Computed values

the aqueous oxidation of the Si-H bond of SiH2F-H by HO2⁻, 3 further explicit waters, etchant at 1 mol/L, multistep oxidation | ωB97M-V/SMD//B3LYP-D4 (remark: this method missed its lab check; probably too high, as this functional overestimates saddles with a long O-O bond) | electronic energy of the second transition state relative to the separated reactants (H-O forms, Si-H breaks, O-O breaks and H transfer): -10.6 kJ/mol
Si–Si bond cleavage in the silicon cluster model Si(SiH3)F2-SiH3 by HF2⁻ in the presence of NH4⁺ in aqueous solution, associative route in 1 M pre-associated etchant with 3 extra explicit solvent waters | ωB97M-V/SMD//B3LYP-D4 (remark: this method missed its lab check; no saddle was found, so a constrained structure stands in for it) | electronic energy of TS2 (Si–Si bond cleavage) relative to separated reactants: 19.4 kJ/mol | electronic energy of the third transition state relative to the separated reactants (Si-F forms and H transfer): 11.4 kJ/mol
Sn-O bond-breaking step in wet etching of a tin-oxo resist by aqueous HBr (cluster model Sn(CH3)(OH)2-OSn(OH)2CH3), microsolvated by 3 additional H2O, c(preassociated etchant) = 1 mol/L, entering ligand first adds to the metal center | ωB97M-V/SMD//B3LYP-D4 (remark: this method missed its lab check; no saddle was found, so a constrained structure stands in for it; includes the metal's uptake of water; the metal may hold too few waters; forms with a further bridge, which can be much lower, were left out) | electronic energy change from the isolated reactants to transition state 2 (Sn-O bond dissociation): -81.1 kJ/mol
HF-induced Si–Si bond scission in the silicon model cluster Si(SiH3)2F–SiH3 in the aqueous phase, plus 3 explicit H2O, etchant conc. 1 M, proceeding associatively | ωB97M-V/SMD//B3LYP-D4 (remark: this method missed its lab check; the vibrations don't confirm a saddle) | electronic energy of the second transition state relative to the separated reactants (Si-Si breaks and H transfer): 44.4 kJ/mol
the aqueous oxidation of the Si-C bond of Si(OSiH3)3-CH3 (a cluster model of a low-k organosilicate) by H2O2, 3 further explicit waters, etchant at 1 mol/L, multistep oxidation | ωB97M-V/SMD//B3LYP-D4 (remark: this method missed its lab check; probably too high, as this functional overestimates saddles with a long O-O bond) | electronic energy of the second transition state relative to the separated reactants (C-O forms, Si-C breaks and O-O breaks): 109.2 kJ/mol
Ge(OH)3-H oxidation at the Ge-H bond (oxidant: H2O2, solvent: water), stepwise oxidation mechanism, 3 additional explicit waters, etchant concentration 1 mol/L | ωB97M-V/SMD//B3LYP-D4 (remark: this method missed its lab check; probably too high, as this functional overestimates saddles with a long O-O bond) | electronic energy of the second transition state relative to the separated reactants (H-O forms, Ge-H breaks and O-O breaks): 80.0 kJ/mol
the aqueous oxidation of the Si-H bond of Si(GeH3)2(OH)-H (a cluster model of SiGe) by HO2⁻, 3 further explicit waters, etchant at 1 mol/L, multistep oxidation | ωB97M-V/SMD//B3LYP-D4 (remark: this method missed its lab check; probably too high, as this functional overestimates saddles with a long O-O bond) | electronic energy of the second transition state relative to the separated reactants (H-O forms, Si-H breaks, O-O breaks and H transfer): -5.9 kJ/mol
aqueous H2O2 oxidation of the Si-C bond in a SiF3-CH3 cluster representing low-k SiCOH, stepwise oxidation mechanism, 3 additional explicit waters, etchant concentration 1 mol/L | ωB97M-V/SMD//B3LYP-D4 (remark: this method missed its lab check; probably too high, as this functional overestimates saddles with a long O-O bond) | electronic energy of the second transition state relative to the separated reactants (C-O forms, Si-C breaks and O-O breaks): 89.0 kJ/mol
the aqueous cleavage of the Si-O bond of Si(OH)2-O in the ring Si(OH)2O(SiH2O) (a cluster model of strained SiO2) by H3PO4, 3 further explicit waters, etchant at 1 mol/L, associative path | ωB97M-V/SMD//B3LYP-D4 (remark: this method missed its lab check; a structure keeps a stray imaginary mode) | electronic energy of TS2 (H transfer) relative to the separated reactants: -53.1 kJ/mol
aqueous-phase H3PO4 attack cleaving the Sn–N linkage of the Sn(OH)3-NHSn(OH)3 cluster representing an oxidized tin nitride surface, 3 additional explicit water molecules, 1 M etchant, pathway in which the metal first binds the incoming group | ωB97M-V/SMD//B3LYP-D4 (remark: this method missed its lab check; no saddle was found, so a constrained structure stands in for it; includes the metal's uptake of water; the metal may hold too few waters; forms with a further bridge, which can be much lower, were left out) | electronic energy change from the isolated reactants to transition state 2 (Sn-N bond dissociation): -149.3 kJ/mol
aqueous In–N oxidation reaction between H2O2 and the InCl2(H2O)–NH2 molecular cluster model of InN, stepwise oxidation mechanism, 3 additional explicit waters, etchant concentration 1 mol/L | ωB97M-V/SMD//B3LYP-D4 (remark: this method missed its lab check; probably too high, as this functional overestimates saddles with a long O-O bond; includes the metal's uptake of water; the metal may hold too few waters) | electronic energy of the second transition state relative to the separated reactants (In-O forms, N-O forms, In-N breaks and O-O breaks): 70.6 kJ/mol
HF2⁻-mediated Si–Ge bond scission in the SiGe model cluster SiH2(OH)-Ge(GeH3)3 in water, plus 3 explicit H2O, etchant conc. 1 M, proceeding associatively | ωB97M-V/SMD//B3LYP-D4 (remark: this method missed its lab check; the vibrations don't confirm a saddle) | electronic energy change from the isolated reactants to transition state 2 (Si-Ge bond dissociation): -39.2 kJ/mol
hydrolytic cleavage of the Si-C bond in aqueous Si(CH3)3-CH3 (a cluster representing a low-k OSG dielectric), 3 further explicit waters, in pure water, dissociative path | ωB97M-V/SMD//B3LYP-D4 (remark: this method missed its lab check; no saddle was found, so a constrained structure stands in for it) | electronic energy of the second transition state relative to the separated reactants (Si-O forms and H transfer): 194.3 kJ/mol
Ge–Si oxidation by HO2⁻(aq) in SiGe modeled as the Ge(SiH3)(OH)2-SiH3 cluster, 1 further explicit water, etchant at 1 mol/L, multistep oxidation | ωB97M-V/SMD//B3LYP-D4 (remark: this method missed its lab check; no saddle was found, so a constrained structure stands in for it; with so few waters the separated reactants lie too high, so the etchant seems too reactive) | electronic energy change from the isolated reactants to transition state 2 (Ge-Si bond dissociation): -62.1 kJ/mol
GeH2(OH)-GeH3 + CH3COOOH reaction (aqueous Ge-Ge oxidation, cluster model of Ge), stepwise oxidation mechanism, 3 additional explicit waters, etchant concentration 1 mol/L | ωB97M-V/SMD//B3LYP-D4 (remark: this method missed its lab check; probably too high, as this functional overestimates saddles with a long O-O bond) | electronic energy of the second transition state relative to the separated reactants (Ge-O forms, Ge-Ge breaks, O-O breaks and 4 H transfers): 58.9 kJ/mol
Si–H oxidation reaction of Si(OH)2F-H with the HO2⁻ ion in aqueous solution, stepwise oxidation mechanism, 3 additional explicit waters, etchant concentration 1 mol/L | ωB97M-V/SMD//B3LYP-D4 (remark: this method missed its lab check; probably too high, as this functional overestimates saddles with a long O-O bond) | electronic energy of the second transition state relative to the separated reactants (H-O forms, Si-H breaks and O-O breaks): -12.2 kJ/mol
HF2⁻-mediated In–O bond breaking with NH4⁺ participation in the In2O3 model compound In(OH)2(H2O)-OIn(OH)2(H2O) in water, microsolvated by 3 additional H2O, c(preassociated etchant) = 1 mol/L, entering ligand first adds to the metal center | ωB97M-V/SMD//B3LYP-D4 (remark: this method missed its lab check; no saddle was found, so a constrained structure stands in for it; includes the metal's uptake of water; the metal may hold too few waters; forms with a further bridge, which can be much lower, were left out) | electronic energy change from the isolated reactants to transition state 2 (In-O bond dissociation): -108.6 kJ/mol
aqueous-phase HCl attack cleaving the Zr–N linkage of the Zr(OH)3-NHZr(OH)3 cluster representing an oxidized zirconium nitride surface, microsolvated by 3 additional H2O, c(preassociated etchant) = 1 mol/L, entering ligand first adds to the metal center | ωB97M-V/SMD//B3LYP-D4 (remark: this method missed its lab check; no saddle was found, so a constrained structure stands in for it; includes the metal's uptake of water; the metal may hold too few waters; forms with a further bridge, which can be much lower, were left out) | electronic energy change from the isolated reactants to transition state 2 (Zr-N bond dissociation): -180.8 kJ/mol
aqueous H2SO5 oxidation of the Si-C bond in a Si(OSiH3)3-CH3 cluster representing low-k SiCOH, nonconcerted oxidation, 3 additional explicit H₂O, 1 M preformed etchant complex | ωB97M-V/SMD//B3LYP-D4 (remark: this method missed its lab check; probably too high, as this functional overestimates saddles with a long O-O bond) | electronic energy of the second transition state relative to the separated reactants (C-O forms, Si-C breaks, O-O breaks and H transfer): 108.2 kJ/mol
the aqueous cleavage of the Si-O bond of SiF3-OSO2OH (a cluster model of SiO2 in sulfuric acid) by HF, 3 further explicit waters, etchant at 1 mol/L, associative path | ωB97M-V/SMD//B3LYP-D4 (remark: this method missed its lab check; no saddle was found, so a constrained structure stands in for it) | electronic energy of TS2 (Si-O bond cleavage and H transfer) relative to the separated reactants: -106.3 kJ/mol
aqueous oxidation of the Si-H bond of Si(OH)-H on an edge of a ten-atom cage cut from silicon and capped with H, as on a (100) face (a cluster model of silicon) by HO2⁻, stepwise oxidation mechanism, 3 additional explicit waters, etchant concentration 1 mol/L | ωB97M-V/SMD//B3LYP-D4 (remark: this method missed its lab check; probably too high, as this functional overestimates saddles with a long O-O bond) | electronic energy of the second transition state relative to the separated reactants (H-O forms, Si-H breaks, O-O breaks and H transfer): -10.7 kJ/mol
aqueous oxidation of the Si-C bond of SiF3-CH3 (a cluster model of a low-k organosilicate) by HO2⁻, stepwise oxidation mechanism, 3 additional explicit waters, etchant concentration 1 mol/L | ωB97M-V/SMD//B3LYP-D4 (remark: this method missed its lab check; probably too high, as this functional overestimates saddles with a long O-O bond) | electronic energy of the second transition state relative to the separated reactants (Si-O forms, C-O forms, Si-C breaks, O-O breaks and H transfer): 51.5 kJ/mol
aqueous cleavage of the Si-Si bond of SiH(OSiH3)2-SiH3 (a cluster model of silicon's native oxide) by F⁻, plus 3 explicit H2O, etchant conc. 1 M, proceeding associatively | ωB97M-V/SMD//B3LYP-D4 (remark: this method missed its lab check; no saddle was found, so a constrained structure stands in for it) | electronic energy of TS2 (Si–Si bond cleavage) relative to separated reactants: -23.0 kJ/mol
aqueous-phase scission of the indium–phosphorus bond in In(OH)2(H2O)-PH2 (a molecular model for InP) by HF, 3 additional explicit water molecules, 1 M etchant, pathway in which the metal first binds the incoming group | ωB97M-V/SMD//B3LYP-D4 (remark: this method missed its lab check; no saddle was found, so a constrained structure stands in for it; includes the metal's uptake of water; the metal may hold too few waters) | electronic energy of TS2 (In–F bond formation) relative to separated reactants: -24.0 kJ/mol
aqueous cleavage of the Si-Si bond of SiH3-SiH3 (a cluster model of silicon) by HO2⁻ (keeping its O-O bond), plus 3 explicit H2O, etchant conc. 1 M, proceeding associatively | ωB97M-V/SMD//B3LYP-D4 (remark: this method missed its lab check; no saddle was found, so a constrained structure stands in for it) | electronic energy of TS2 (Si–Si bond cleavage) relative to separated reactants: 5.9 kJ/mol
HF-induced Ge–O bond rupture in the germanium model cluster GeH(GeH3)2–OH in aqueous media, plus 3 explicit H2O, etchant conc. 1 M, proceeding associatively | ωB97M-V/SMD//B3LYP-D4 (remark: this method missed its lab check; no saddle was found, so a constrained structure stands in for it) | electronic energy change from the isolated reactants to transition state 2 (Ge-O bond dissociation): -40.7 kJ/mol
Ge-Ge bond cleavage in Ge(GeH3)F2-GeH3 (a cluster model of germanium) by HF2⁻ in aqueous solution, plus 3 explicit H2O, etchant conc. 1 M, proceeding associatively | ωB97M-V/SMD//B3LYP-D4 (remark: this method missed its lab check; the vibrations don't confirm a saddle) | electronic energy of the second transition state relative to the separated reactants (Ge-F forms, Ge-Ge breaks and H transfer): 73.5 kJ/mol
HF2⁻-mediated Si–Sn bond scission in the SiGeSn model cluster SiH3-SnH3 in water, plus 3 explicit H2O, etchant conc. 1 M, proceeding associatively | ωB97M-V/SMD//B3LYP-D4 (remark: this method missed its lab check; no saddle was found, so a constrained structure stands in for it) | electronic energy change from the isolated reactants to transition state 2 (Si-Sn bond dissociation): -0.4 kJ/mol